According to DFT-r2SCAN, hexagonal antiperovskite Ba$_3$BiN(21-30) surface (remark: perhaps lowered by a distortion) has an E$_{surf}$ of 0.54 J/m². According to DFT-r2SCAN, ordered Li$_2$Mg$_{0.5}$Hg$_{0.5}$(011) surface in P2$_1$/m, no. 11 has an E$_{surf}$ of 0.57 J/m².